Computed values

Formula & Space group & Case & Method & Result \\
\hline
HfZr2C3 & P-3m1 & on the lattice of HfTa2C3 & DFT-LDA & density of electronic states g(E) within roughly 0.2 eV on either side of the Fermi level 0.140 states/eV per atom \\
NbW2MoSe8 & Imm2, no. 44 & +0.75% isotropic strain within the (010) plane & PBE+D3(BJ) & E(ε) − E(0) 1.374 meV atom⁻¹; average of the two in-plane principal stresses (tension taken as positive) 1.585 GPa \\